Computed values

Ta10W [C2/m] by HSE12s => electronic DOS in a window of about ±0.4 eV centered on the Fermi energy 1.022 states/eV per atom
Sr4Bi2O [P21/m], H substituting for O, 1 in 4 by HSE06 (remark: doubtful: a hybrid seldom loses a moment, so this one has probably kept a false state from its start) => calculated widest band gap in the vicinity of the Fermi level 0.549 eV, calculated HOMO-LUMO gap 0.000 eV, total spin magnetic moment of the cell 0.000 μB, highest spin magnetic moment among all atomic sites 0.000 μB
cooperite (PtS), point defect Zr_Pt, on 1 of 16 sublattice sites by HSE06 (remark: doubtful: it includes the strain energy of another functional's geometry) => ΔE_sub -0.1 eV
HfGeSi2O8 [Cmm2, no. 35], (010) face, 9.5 Å thick layer by HISS => ionisation energy 8.7 eV
ordered W0.1Mo0.9 [P4/mmm, no. 123], point defect Ta_W, on 1 of 4 sublattice sites by r2SCAN => cell parameter a 3.157 Å, c 15.75 Å, doped-site bond distance d_avg, averaged over the 8 nearest neighbours 2.752 Å, relative variation of the volume per atom 0.260 %
Ir3RhAl4 [I4/mmm, no. 139], (100) face, 10.6 Å thick layer by r2SCAN => average nearest-neighbor distance 2.536 Å, distance between the top and bottom atomic planes of the slab 8.704 Å, closest atom–atom distance 2.483 Å
InGa2AlSb4 [I-42m], neutral H interstitial, 32-atom cell by HSE06 => calculated widest band gap in the vicinity of the Fermi level 0.490 eV, calculated HOMO-LUMO gap 0.000 eV
Sc4RhPd2Ag [R-3m] by PBEsol (remark: without LO-TO splitting) => maximum zone-center phonon frequency (no LO-TO splitting) 249 cm^-1
Cd4Te3Se [Cm] by HSE06 => E_f -0.6 eV atom⁻¹
CrPt2Al [P4/mmm, no. 123] by r2SCAN-L => electronic DOS in a window of about ±0.4 eV centered on the Fermi energy 0.526 states/eV per atom, near-E_F spin polarization 36.00 %, highest spin magnetic moment among all atomic sites 3.332 μB
Li2AuSn2 [I41/amd, no. 141], (001) face, 14.7 Å thick layer by PBEsol => electronic DOS in a window of about ±0.2 eV centered on the Fermi energy 0.418 states/eV per atom
ordered Ba0.5Ca0.5AuAs [P-3m1, no. 164], neutral point defect V_Au, supercell size: 24 atoms by HSE06 => calculated HOMO-LUMO gap 0.000 eV
Ca4MgTe3S2 [Imm2, no. 44] by SCAN => calculated band gap 2.1 eV
Rb2PdSe2 [Immm], Cs substituting for Rb, 1 in 16 by r2SCAN => cell parameter a 3.810 Å, unit-cell parameter b 7.682 Å, c 10.19 Å, doped-site bond distance d_avg, averaged over the 17 nearest neighbours 3.926 Å, relative variation of the volume per atom 0.714 %
Sr3Zn11 [Immm], Ta substituting for Sr (17-fold site), 16.7% Ta by PBEsol => electronic DOS in a window of about ±0.4 eV centered on the Fermi energy 0.397 states/eV per atom
Ta3WRu2 [Imma, no. 74], (001) face, 20.1 Å thick layer by PBEsol => work function φ 4.8 eV